Computed values

Task: estimate the GGA-PBEsol result for IrNi3 (Pmm2).
Answer: N(E) within ~0.2 eV of E_F 1.609 states/eV per atom, average band velocity magnitude at E_F 1.943 10⁵ m/s, spin polarization near E_F -46.40 %, highest spin magnetic moment among all atomic sites 0.776 μB, polycrystalline shear modulus in the Voigt-Reuss-Hill approximation 95.58 GPa and Hill Young's modulus E_H 254.9 GPa

Q: What does GGA-PBEsol give for rutile WO2 (P42/mnm)?
A: The N(E) within ~0.2 eV of E_F is 0.243 states/eV per atom, the polycrystalline shear modulus in the Voigt-Reuss-Hill approximation is 158.2 GPa, the Hill Young's modulus E_H is 406.2 GPa, the elastic stiffness constant C11 is 457.0 GPa, the elastic stiffness constant C12 is 346.9 GPa and the elastic stiffness constant C13 is 169.3 GPa.

Task: estimate the r²SCAN result for Heusler AuCuZn2 (Fm-3m).
Answer: N(E) within ~0.2 eV of E_F 0.229 states/eV per atom, average band velocity magnitude at E_F 14.29 10⁵ m/s, elastic stiffness constant C11 135.6 GPa, elastic stiffness constant C12 136.2 GPa and elastic stiffness constant C44 64.88 GPa

Q: What does r²SCAN give for Nb3Sn (Pm-3m) (-1% biaxial strain in the (111) plane)?
A: The N(E) within ~0.2 eV of E_F is 0.932 states/eV per atom, the strain-induced change in total energy is 3.845 meV atom⁻¹ and the average in-plane stress (tensile positive) is -3.089 GPa.

Q: What does GGA-PBE give for the Co-Ag-Cu compound Co₂Ag₃Cu (No. 10)?
A: The N(E) within ~0.2 eV of E_F is 0.881 states/eV per atom, the spin polarization near E_F is -66.03 % and the highest spin magnetic moment among all atomic sites is 1.746 μB.

Q: What does GGA-PBEsol give for PtPdGeSi (No. 6) (at 7.5 GPa)?
A: The N(E) within ~0.2 eV of E_F is 0.263 states/eV per atom.

Q: What does RPBE give for TaWC2 (P4/mmm) (+1.5% biaxial strain in the (001) plane)?
A: The N(E) within ~0.2 eV of E_F is 0.407 states/eV per atom and the average band velocity magnitude at E_F is 8.286 10⁵ m/s.

Task: estimate the MS2 result for the In-Bi compound InBi (No. 129).
Answer: N(E) within ~0.2 eV of E_F 0.253 states/eV per atom

Task: estimate the GGA-PBE result for calcium zirconium cadmium antimonide (CaZrCd₄Sb₄) (No. 10) (-1% biaxial strain parallel to (001)) (remark: doubtful).
Answer: N(E) within ~0.2 eV of E_F 0.347 states/eV per atom

Q: What does vdW-DF-cx give for titanium tin telluride (TiSnTe₄) (No. 10)?
A: The N(E) within ~0.2 eV of E_F is 0.526 states/eV per atom.

Task: estimate the GGA-PBEsol result for the Au-Cu-Sn compound Au₃Cu₃Sn₂ (No. 38) (uniaxial strain ε = +1.5% along [100]).
Answer: N(E) within ~0.2 eV of E_F 0.271 states/eV per atom and applied uniaxial stress (σ > 0 for tension) 0.784 GPa

Task: estimate the GGA-PBEsol result for the Co-Ag-Cu compound CoAgCu₂ (No. 123) (at 7.5 GPa).
Answer: N(E) within ~0.2 eV of E_F 0.813 states/eV per atom, spin polarization near E_F -67.26 % and highest spin magnetic moment among all atomic sites 1.572 μB